Simulation summary

At the r2SCAN level, La6NiAu2 (space group P21/c) shows a plasma frequency of 1.73 eV, a root mean square (RMS) electron velocity on the Fermi surface of 1.81 ×10⁵ m/s, a figure of merit ρ$_{0λ}$ of 32.3 ×10⁻¹⁶ Ω m², a smallest intraband plasma frequency of 1.59 eV, a largest principal plasma frequency of 1.85 eV and a resistivity–mean free path product along the best axis of 28.0 ×10⁻¹⁶ Ω m².
At the r2SCAN level, Cu$_{4}$Ca$_{2}$GeSi$_{3}$ (space group P-4m2) shows an electron occupation of the 3d subshell per copper atom of 9.7, a centroid of the occupied Cu 3d PDOS (E$_{F}$ = 0) of -3.70 eV, an electron occupation of the 4s subshell per germanium atom of 1.6, a centroid of the occupied Ge 4s PDOS (E$_{F}$ = 0) of -8.73 eV, an electron occupation of the 4p subshell per germanium atom of 3.2 and a centroid of the occupied Ge 4p PDOS (E$_{F}$ = 0) of -3.67 eV.
According to r2SCAN, Pd$_{12}$FeTi$_{3}$ (space group P-6m2) has a mean atomic volume of 14.7 Å³/atom.
At the r2SCAN+U+rVV10 level, VBr$_{4}$ (space group P-42m) shows an electron DOS mass m$_{de}$ of 4.1 m_e, an effective conduction band density of states (300 K) of 2.1e+20 per cm³, an energy of the next same-spin conduction band above the lowest conduction band of 0.76 eV, a hole mass of 4.6 m_e, a valence band DOS mass of 4.2 m_e and an effective density of states at the valence band edge at 300 K of 2.2e+20 per cm³.
At the r2SCAN level, AuAsTeO$_{6}$ (space group P-31c) shows an ε$_{2}$^inter(3 eV) of 0.68 and an ε$_{2}$^inter(5 eV) of 1.5.
At the r2SCAN level, Pd$_{13}$La$_{3}$B$_{2}$ (space group P6/mmm) shows an optical reflectivity R at 450 nm of 54 %, an optical reflectivity R at 550 nm of 55 %, an optical reflectivity R at 633 nm of 55 % and an optical reflectivity R at 650 nm of 55 %.
According to r2SCAN shifted to the HSE06 gap, NpAgNa$_{2}$O$_{6}$ (space group C2/m) (remark: Its Ag is formally divalent, but has no moment here. Opposed spins weren't tried, and may lie lower and have a far wider gap, so this state and its values may be false) has a RI (589 nm, ⊥ bc plane) of 2.12, an index of refraction along b at a wavelength of 589 nm of 3.08 and a refractive index n$_{c}$ at 589 nm of 3.16.
According to r2SCAN, Ni$_{2}$Er$_{7}$Te$_{2}$ (space group Imm2) has an average QTAIM charge of Er of 1.13 e, an average QTAIM charge of Ni of -2.39 e and an average QTAIM charge of Te of -1.57 e.
At the r2SCAN+rVV10 level, La$_{4}$O$_{4}$ICl$_{3}$ (space group P4mm) shows a basal-plane hole effective mass of 0.94 m_e.
At the r2SCAN+U level, TiGaF$_{6}$ (space group P-1) shows a local magnetic moment on Ti of 0.72 μ_B.
According to r2SCAN, Tc$_{2}$P$_{3}$ (space group C2/m) has an elastic stiffness constant C$_{11}$ of 394 GPa, an elastic stiffness constant C$_{12}$ of 121 GPa, an elastic stiffness constant C$_{13}$ of 106 GPa, an elastic stiffness constant C$_{22}$ of 319 GPa, an elastic stiffness constant C$_{23}$ of 85.7 GPa and an elastic stiffness constant C$_{33}$ of 442 GPa.
At the r2SCAN level, InSr$_{2}$TeO$_{6}$ (space group P2$_{1}$/c) shows an ε$_{2}$^inter(0.5 eV) of 0.00, an ε$_{2}$^inter(0.75 eV) of 0.00, an ε$_{2}$^inter(1 eV) of 0.00, an ε$_{2}$^inter(1.25 eV) of 0.00, an ε$_{2}$^inter(1.5 eV) of 0.07 and an ε$_{2}$^inter(2 eV) of 1.8.